DFT results

Crystal & Space group & System & Functional & Calculated smallest direct gap [eV] & experiment \\
\hline
Ga5P3As2 & R3m & +2.4% biaxial strain in the (0001) plane & HSEsol & 1.278 & GaP0.6As0.4 (alloy, F-43m): smallest direct gap 2.16 eV (polycrystal, 1e+17 carriers per cm³, 300 K, electroreflectance) \\